Computed values

PBE gives Cs6OBr4 (R-3c) (at the lattice parameters of Cs6OCl4) a calculated Eg of 1.96 eV.

PBEsol gives In2AsF (P4/nmm) a DOS within ~0.2 eV of EF of 0.307 states/eV per atom.